Simulation summary

Formula & Space group & System & experimental value & Functional & Remark & Result \\
\hline
MgZnCd2F8 & Immm & - & - & HSE06@PBE & - & theoretical band gap 5.7 eV \\
(10$\bar{1}$0)-oriented HfZr$_2$N$_3$ surface & P$\bar{3}$m1, #164 & t$_{film}$ = 11.1 Å & - & WC & doubtful: it includes the strain energy of another functional's geometry & surface energy 2.9 J/m2 \\
Ag$_3$AsS$_4$ & P$\bar{4}$3m, #215 & - & - & LDA & doubtful & density of states within about 0.4 eV of the Fermi level 0.178 states/eV per atom \\
(100)-oriented HfWO$_4$ surface & Pmn2$_1$, #31 & t$_{film}$ = 4.5 Å & - & LDA & - & electron affinity 2.8 eV \\
(110)-oriented ordered RuGa$_{0.5}$Al$_{0.5}$ surface & P4/mmm, #123 & t$_{film}$ = 6.3 Å & - & PBEsol & - & work function 4.8 eV \\
(110)-oriented cubic ZnSe surface & - & t$_{film}$ = 6.1 Å & surface energy 0.6 J/m² ((110) face, fracture energy, fracture experiments) & Stillinger-Weber (force field) & - & surface energy 1.0 J/m2 \\
normal spinel MgGa$_2$O$_4$ & - & neutral gallium vacancy, 28-atom cell, μ$_i$ = μ$_i$(pure element) & - & PBE+D3 & doubtful: it includes the strain energy of another functional's geometry & formation energy 9.6 eV \\
SnSi4C5 & I-4 & neutral Si vacancy, 30-atom cell & - & LDA & - & net spin moment of the cell 1.999 μB; largest spin moment on one atom 0.263 μB \\
BiSbTe$_3$ & P2/m, #10 & - & - & PBE+D3(BJ) & - & volume 32 Å³/atom \\
Al2PAs & P-4m2 & Ti substituting for Al (next to 4 P), 1 in 16 & - & LDA & - & net spin moment of the cell 1 μB; largest spin moment on one atom 0.971 μB \\
rutile GeO2 & P42/mnm & (110) surface, 15.9 Å film & - & SevenNet-l3i5+D3(BJ) (machine-learned potential) & - & surface energy 1.2 J/m2 \\
(001)-oriented PdSi surface & P4/nmm, #129 & t$_{film}$ = 15.1 Å & - & r2SCAN & doubtful: it includes the strain energy of another functional's geometry & surface energy 1.1 J/m2 \\
PtPdSe2S2 & Pc & - & - & rev-vdW-DF2 & - & theoretical smallest direct gap 0.751 eV \\
HfZrCN & R3m, #160 & tungsten replacing hafnium, substitution level 1/7 & - & PBE & - & density of states within about 0.4 eV of the Fermi level 0.236 states/eV per atom \\
(110)-oriented beta-cristobalite SiO$_2$ surface & I$\bar{4}$2d, #122 & t$_{film}$ = 8.9 Å & SiO2 (phase not stated): electron affinity 0.9 eV & PBE+D4 & - & electron affinity 4.0 eV \\
ordered Ga$_{1.5}$Al$_{0.5}$NAs & Cmm2, #35 & neutral nitrogen on the arsenic site, 32-atom cell, μ$_i$ = μ$_i$(pure element) & - & PBE+D3(BJ) & doubtful: it includes the strain energy of another functional's geometry & formation energy -1.1 eV \\
Be2Br3Cl & Cm & - & - & HSE06@PBE & - & theoretical band gap 6.7 eV \\
Fe$_5$Co$_4$Pd & P4/mmm, #123 & ruthenium replacing cobalt (8-fold site), dopant: Ru, 25% & - & SCAN & doubtful: it relaxed to a cell whose proportions differ from the given one's by over 8% & density of states within about 0.4 eV of the Fermi level 0.683 states/eV per atom; spin polarisation near the Fermi level -35.68 %; net spin moment of the cell 22.04 μB; largest spin moment on one atom 3.146 μB \\
TiOBr & Pmmn, #59 & 2D sheet, number of layers: 1 & - & LDA & doubtful & cleavage energy 0.2 J/m2 \\
(010)-oriented ordered Hf$_{0.5}$Zr$_{0.5}$O$_2$ surface & P2$_1$/m, #11 & t$_{film}$ = 3.6 Å & - & PBEsol & - & electron affinity 2.6 eV \\
VNbO4 & I-4m2 & - & - & HSEsol & - & magnetic moment 0.3 μB/atom \\
ordered InAl$_{0.5}$Ga$_{0.5}$O$_3$ & R3, #146 & - & - & LDA & doubtful & hole mass (harmonic mean over directions) 1.769 m_e \\
Pt2InAs & Pmn21 & (100) surface, 7.4 Å film & - & MACE-MPA-0 (machine-learned potential) & - & surface energy 0.9 J/m2 \\
ordered GeS$_{0.5}$Se$_{1.5}$ & C2, #5 & boron replacing germanium (next to 2 S and 2 Se), substitution level 1/12 & - & r2SCAN & - & theoretical widest gap near the Fermi level 1.473 eV; theoretical gap between filled and empty levels 0.000 eV \\